When a C atom (in C4H11OSi; bonded to 3 H and Si; one of 2 alike) of the adsorbed product of the step O-H* + SiMe3(OEt) → O-SiMe2(OEt)* + CH4 on α-cristobalite SiO2(101) with 4.9 Q³ silanols/nm² (at a coverage of 0.61/nm²) is calculated with r2SCAN ΔSCF on r2SCAN+rVV10 geometries (remark: its lab check passed, but had no case like this; the product may have lower forms), the core-level C 1s binding energy (from the vacuum level of the adsorbate-free surface, calibrated to one measured line) is 290.10 eV.